Calculated properties

Compound; Case; Theory; Remark; log10 of the pseudo-first-order Eyring rate constant per bond in s⁻¹ at 80 °C in pure water; log10 of the pseudo-first-order Eyring rate constant per bond in s⁻¹ at 160 °C in pure water
aqueous cleavage of the Si-Ge bond of Si(OSiH3)2(GeH3)-GeH3 (a cluster model of SiGe under its native oxide) by water; 3 further explicit waters, in pure water, direct path with no adduct; LC-ωPBE-D3(BJ)/SMD//B3LYP-D4; "this method missed its lab check; the change with temperature is unreliable; ωB97M-V's barriers for Ge and SiGe are far above those from measured etch rates"; -1.4; -0.3